Calculations on intermetallic Co3PdNi (001) in #63 (4.0-Å-thick slab) with PBEsol yield a D(E) averaged from about 0.2 eV below to about 0.2 eV above E_F of 0.959 states/eV per atom, a DOS spin polarization near E_F of -65.74 % and a largest on-site spin moment of 1.913 μB. With r²SCAN, we obtain for intermetallic Ba2RhNi2 in #166 a volume per atom of 29.4 Å3/atom.